We ran r2SCAN+SOC on Ag2AuS2 (101) (#139) (7.2 Å film) (remark: doubtful: it includes the strain energy of another functional's geometry) and found that its surface energy is 0.4 J/m². We ran LDA+U on CuF4Pb (010) (#12) (8.6 Å film) and found that its calculated band gap is 1.4 eV. When TiS3 (titanium trisulfide) (#11) is calculated with r2SCAN+D3(BJ), the energy of formation is -1.2 eV per atom. We ran HSE12s on the (11-20) surface of RbHS (R3m) (15.5 Å film) and found that its calculated band gap is 3.9 eV. When Cu2Nb3Sb6Ta (#42) is calculated with DFT-r2SCAN, the density is 9.209 g/cm³, the mean distance to the nearest neighbour is 2.791 Å, the lattice constant a is 7.516 Å, the lattice constant b is 7.538 Å, the lattice constant c is 16.77 Å and the mean distance from Nb to its 9 nearest neighbours is 2.881 Å. We ran r2SCAN+SOC on Sr3Zn2Sn2 (Immm) and found that its density of states within about 0.4 eV of the Fermi level is 0.442 states/eV per atom. We ran optPBE-vdW on CaCs2I4 (#139) and found that its mean electron mass is 0.35 electron masses. We ran DFT-HSE06 on a neutral Cu-on-Ca antisite (3-fold site) in SrCa2Cu2 (Cc) (30-atom cell) and found that its density of states within about 0.4 eV of the Fermi level is 0.524 states/eV per atom. We ran HISS on Li3AcAsP (C2/m) (remark: doubtful) and found that its mean electron mass is 0.34 electron masses. When the point defect Cr_Cu (site 2 of 3) in γ-copper molybdate (1 in 6) is calculated with DFT-PBEsol (remark: doubtful: the cell isn't fully relaxed), the substitution energy is -3.5 eV. When the neutral point defect V_Na in NaBiF6 (sodium hexafluorobismuthate) (#148) (32-atom cell) is calculated with DFT-r2SCAN, the net spin moment of the cell is 1 μB and the largest spin moment on one atom is 0.116 μB. We ran HSEsol on the (110) surface of TlInF3 (C2/m) (8.4 Å film) and found that its calculated smallest direct gap is 3.772 eV. We ran DFT-HSE06 on Mo4Nb (010) (#69) (4.5 Å film) (remark: doubtful: it includes the strain energy of another functional's geometry) and found that its surface energy is 2.9 J/m². When half-Heusler TiNiGe (F-43m) is calculated with DFT-HSE06, the calculated smallest direct gap is 1.855 eV. We ran optB86b-vdW on Mg2Pd4Pt2B (I4/mmm) (remark: doubtful: it includes the strain energy of another functional's geometry) and found that its energy of mixing from Mg2Pt6B and Mg2Pd6B in the Fm-3m structure is -15.39 meV/atom. When AuPt2Zn7 (11-20) (#156) (8.5 Å film) is calculated with DFT-PBEsol, the work function is 4.7 eV.